Calculated properties

Q: What does transition-state theory on rev-vdW-DF2//r²SCAN+rVV10 (no better than guessing on published processes) give for the initial uptake of bis(ethylbenzene)molybdenum with no inhibitor on wurtzite CoO(0001) bearing 5.7 bridging OH per square nanometre as a stand-in for cobalt's native oxide, against amorphous SiO2 bearing 4.1 OH per square nanometre (precursor at 10 Pa) (remark: this method missed its lab check on sticking probabilities; first steps on ideal surfaces, not a film's selectivity; one patch of a glass that a learned potential made; the limits are for a further step that takes 1 s or no time; the slab has a lower form; this approach missed its lab check on selectivity; this method nearly closes the oxide's gap; uptake on SiO2 is rough; uptake on oxidised Co may be too low)?
A: The log₁₀ of uptake rate on oxidized Co over SiO2 (lower limit, 150 °C) is 1.5, the log₁₀ of uptake rate on oxidized Co over SiO2 (lower limit, 250 °C) is 1.3, the log₁₀ of uptake rate on oxidized Co over SiO2 (lower limit, 350 °C) is 1.2, the upper limit of log10 of the uptake rate on oxidised Co over that on SiO2 at 150 °C is 3.8, the upper limit of log10 of the uptake rate on oxidised Co over that on SiO2 at 250 °C is 5.8 and the upper limit of log10 of the uptake rate on oxidised Co over that on SiO2 at 350 °C is 7.2.